The (11-20) surface of Cs3K2AgSb2 (space group R-3m) (9.3 Å film) was studied in PBEsol, where its ionisation energy equals 2.61 eV.
Within r²SCAN+SOC, a neutral vacancy on the selenium sublattice (VSe) (next to 1 Pt and 2 Sn) in a sheet of Sn$_2$PtS$_4$Se$_2$ (27-atom cell) (remark: doubtful) is found to have an ionisation energy of 5.91 eV.
The (1 0 0) surface plane of ScIn$_2$AlN$_4$ (space group I-4) (9.6 Å film) was studied in r²SCAN, where its ionisation energy equals 5.39 eV.
Within LDA, the (0 1 0) surface plane of strontium trisulfide (SrS$_3$) (space group Aea2) (4.0 Å film) is found to have an ionisation energy of 4.79 eV.
The (11-20) surface of BiInO3 (space group R3c) (8.8 Å film) was studied in r²SCAN+D3(BJ), where its ionisation energy equals 6.10 eV.
The (11-20) surface plane of MgBeZn$_2$Te$_4$ (space group P3m1) (6.4 Å film) was studied in r²SCAN, where its ionisation energy equals 5.78 eV.
The (1 0 1) surface plane of lithium oxide (Li$_2$O) (space group P4$_2$/mnm) (12.4 Å film) was studied in HISS, where its ionisation energy equals 5.45 eV.
Within LDA, a nanosheet of ScSeCl (space group Pmmn) (3 layers) is found to have an ionisation energy of 6.07 eV.
The (010) surface of SrYCuS3 (space group P21/m) (5.8 Å film) was studied in HISS, where its ionisation energy equals 5.44 eV.
Sb substituting for Se in a sheet of ordered GaTe0.25Se0.25S0.5 (on 1 of 4 sublattice sites) was studied in r²SCAN+D4 (remark: doubtful), where its ionisation energy equals 5.60 eV.
The (1 0 1) surface plane of TlAlPo$_2$ (space group I4/mcm) (10.7 Å film) was studied in PBEsol, where its ionisation energy equals 4.60 eV.
Within vdW-DF, the (11-20) surface plane of BaLaNO (space group R3m) (7.5 Å film) is found to have an ionisation energy of 1.73 eV.
The (11-20) surface plane of ZnWN$_2$ (space group P6$_3$/mmc) (4.3 Å film) was studied in LDA, where its ionisation energy equals 4.43 eV.
Within HSE06, the (11-20) surface plane of SrMg$_2$P$_2$ (space group P-3m1) (10.7 Å film) is found to have an ionisation energy of 4.66 eV.
The (0 1 0) surface plane of FrZnI$_3$ (space group Cmc2$_1$) (14.7 Å film) was studied in HSEsol, where its ionisation energy equals 6.62 eV.
Within r²SCAN, the (0 1 0) surface plane of MgCdS$_2$ (space group Pmc2$_1$) (7.0 Å film) is found to have an ionisation energy of 6.66 eV.
The (1 0 1) surface plane of paratellurite (tellurium dioxide) (12.2 Å film) was studied in TM, where its ionisation energy equals 6.14 eV.
Within r²SCAN+D3(BJ)-ATM, a sheet of InSe3 (space group P1) (1 layer) (remark: doubtful) is found to have an ionisation energy of 5.29 eV.
The (11-20) surface of BaCuBi (space group P-6m2) (6.9 Å film) was studied in HISS, where its ionisation energy equals 3.55 eV.
Within HSEsol, the (100) surface of RuRb2Cl5Br (space group I4mm) (7.0 Å thin film) is found to have an ionisation energy of 7.02 eV.
The (10-10) surface plane of GaAl$_2$P$_3$ (space group P31m) (17.3 Å film) was studied in optB88-vdW, where its ionisation energy equals 5.86 eV.
Within HSEsol, the (1 0 0) surface plane of Cs$_2$GeI$_4$ (space group I4/mmm) (5.8 Å film) is found to have an ionisation energy of 5.27 eV.
A neutral Sn-on-Pt antisite (site 1 of 2) in a sheet of SnPt3S8 (36-atom cell) was studied in HSE06, where its ionisation energy equals 6.89 eV.
The (0 1 0) surface plane of Ca$_3$Cu$_2$O$_5$ (space group Immm) (7.6 Å film) was studied in HSE06 (remark: doubtful: this k-mesh is coarse for a metal), where its ionisation energy equals 4.39 eV.